{"formula": "Sn5Ge5Si6", "sg": "P3m1", "case": "antimony incorporated on the germanium sublattice (site 5 of 5), substitution level 1/15", "xc": "HSE06", "remark": "doubtful", "net spin moment of the cell [μB]": 1}
{"formula": "Cd4Se3Te", "sg": "Pc", "case": "phosphorus incorporated on the selenium sublattice (site 1 of 3), substitution level 1/12", "xc": "HSE06", "remark": "doubtful: the k-mesh, or the interpolation on it, may be too coarse", "calculated widest gap near the Fermi level [eV]": 1.291}
{"formula": "(110) BaRuCoO5 surface", "sg": "C2/c", "case": "10.4-Å-thick slab", "xc": "r2SCAN", "remark": "doubtful", "electron affinity [eV]": 3.78}
{"formula": "TiAg2", "sg": "P4/nmm", "xc": "r2SCAN", "density of states within about 0.4 eV of the Fermi level [states/eV per atom]": 0.486}
{"formula": "akimotoite (magnesium metasilicate)", "case": "rhodium incorporated on the magnesium sublattice, substitution level 1/14", "xc": "r2SCAN", "lattice constant a [Å]": 4.734, "lattice constant c [Å]": 13.66, "mean distance from the doped site to its 6 nearest neighbours [Å]": 2.146, "change in volume per atom [%]": 0.828}
{"formula": "CsMnInCl6", "sg": "P312", "xc": "HSE06", "lattice constant a [Å]": 6.650, "lattice constant c [Å]": 7.833, "density [g/cm³]": 2.853, "mean distance to the nearest neighbour [Å]": 2.644, "shortest distance between two atoms [Å]": 2.534}
{"formula": "(001) TiPd4 surface", "sg": "I4/m", "case": "7.7-Å-thick slab", "xc": "PBEsol", "work function [eV]": 4.81}
{"formula": "ZrGa2-type TiAl2", "case": "indium incorporated on the titanium sublattice, substitution level 1/12", "xc": "HSE06", "density of states within about 0.4 eV of the Fermi level [states/eV per atom]": 0.363}